Computed values

Task: estimate the r2SCAN result for an O atom (bonded to 2 Ga and 1 Zn; 2.87 Å from the defect) at an O vacancy holding one H (charge -1; as H on metal; the missing O was bonded to 2 In, 1 Ga and 1 Zn; nearest metals In at 1.9 Å, Ga at 1.9 Å, Zn at 2.0 Å, In at 2.7 Å and Ga at 3.6 Å) in a-InGaZnO$_4$ (cooling rate 270 K/ps) (remark: such values missed their lab check; a learned potential made the glass; it may ionize in a larger cell; metals trap two of the electrons, and in HSE06 such forms are almost never as stable as charge +1).
Answer: quadrupole coupling C_Q of ¹⁷O 5.69 MHz and field-gradient asymmetry η 0.70